Simulation summary

* Y2S2Te (space group I41md): SevenNet-l3i5 (machine-learned potential) frequency of the lowest Γ-point optical mode (negative values denote imaginary frequencies) -49.05 1/cm
* HfV3O8 (space group Pm): SevenNet-l3i5 (machine-learned potential) frequency of the lowest Γ-point optical mode (negative values denote imaginary frequencies) 25.95 1/cm
* RuNi (space group #123): DFT-LDA frequency of the lowest Γ-point optical mode (negative values denote imaginary frequencies) 185.4 1/cm
* Mg2GePBr3 (space group #123): PET-OMAD-S (machine-learned potential) frequency of the lowest Γ-point optical mode (negative values denote imaginary frequencies) -96.66 1/cm
* B2AsSb (space group #115): WC frequency of the lowest Γ-point optical mode (negative values denote imaginary frequencies) 152.0 1/cm
* GaNiO3 (space group #148): PET-OMat-S (machine-learned potential) (remark: not the ground state) frequency of the lowest Γ-point optical mode (negative values denote imaginary frequencies) 157.1 1/cm
* fluorite-type cobalt disilicide, under uniaxial strain of -3% in the [111] direction: PET-MAD-S 1.6 (machine-learned potential) frequency of the lowest Γ-point optical mode (negative values denote imaginary frequencies) 306.3 1/cm
* InGa2As2Sb (space group #44), (001) plane strained biaxially by +2%: PET-OMat-S (machine-learned potential) frequency of the lowest Γ-point optical mode (negative values denote imaginary frequencies) 51.89 1/cm
* trigonal Te (space group P3121), -3% uniaxial strain along [1-100]: PBE+D3(BJ) frequency of the lowest Γ-point optical mode (negative values denote imaginary frequencies) 76.82 1/cm
* Tl3TaSe4 (thallium tantalum selenide) (space group #217): DFT (PBE) frequency of the lowest Γ-point optical mode (negative values denote imaginary frequencies) 13.99 1/cm, ε∞ (isotropic average) 7.325, long-wavelength index of refraction (isotropic average) 2.707, linear birefringence (e-ray index minus o-ray index) 0.000
* In2Ga3Sb5 (space group #5): DFT (PBE) frequency of the lowest Γ-point optical mode (negative values denote imaginary frequencies) 53.38 1/cm
* RhAl3 (space group #221), under uniaxial strain of +2% in the [111] direction: PET-OMat-S (machine-learned potential) frequency of the lowest Γ-point optical mode (negative values denote imaginary frequencies) 95.23 1/cm
* BaSnSO6 (space group #216): DFT-LDA frequency of the lowest Γ-point optical mode (negative values denote imaginary frequencies) -170.4 1/cm
* Al2AsSb (space group #115), under uniaxial strain of +2% in the [110] direction: DFT (PBEsol) frequency of the lowest Γ-point optical mode (negative values denote imaginary frequencies) 74.37 1/cm
* wurtzite AlN (space group P63mc), +1% biaxial strain in the (0001) plane: DFT (PBE) frequency of the lowest Γ-point optical mode (negative values denote imaginary frequencies) 239.3 1/cm, ε∞ (isotropic average) 4.590; vs experimental value: unstrained AlN (P63mc): electronic permittivity = 4.6
* rock-salt LaAs (space group Fm-3m), +1.5% uniaxial strain along [110], other dimensions held: MACE-MPA-0 (machine-learned potential) frequency of the lowest Γ-point optical mode (negative values denote imaginary frequencies) 110.7 1/cm
* Na2PO8Br (space group #143): SevenNet-0 (machine-learned potential) frequency of the lowest Γ-point optical mode (negative values denote imaginary frequencies) -58.17 1/cm
* Sn2GeSiO8 (space group #10): r2SCAN+D3(BJ) frequency of the lowest Γ-point optical mode (negative values denote imaginary frequencies) 134.4 1/cm
* NiIn2SnO6 (space group P-6m2): PET-OMat-S (machine-learned potential) frequency of the lowest Γ-point optical mode (negative values denote imaginary frequencies) 69.53 1/cm
* CuInNF (space group P3m1): PET-MAD-S 1.6 (machine-learned potential) frequency of the lowest Γ-point optical mode (negative values denote imaginary frequencies) -108.6 1/cm
* LiNiO6I (space group #149): DFT (PBE) frequency of the lowest Γ-point optical mode (negative values denote imaginary frequencies) 149.2 1/cm
* Fe3Ni5 (space group Pm): EAM (force field) frequency of the lowest Γ-point optical mode (negative values denote imaginary frequencies) 86.14 1/cm
* FeSe (iron(II) selenide), 2D sheet, uniaxial Δa/a0 = -2%, with a the shortest lattice vector: DFT-LDA (remark: doubtful) frequency of the lowest Γ-point optical mode (negative values denote imaginary frequencies) 139.1 1/cm
* In2AsSb (space group #156), at p = 4.5 GPa: AM05 frequency of the lowest Γ-point optical mode (negative values denote imaginary frequencies) 20.22 1/cm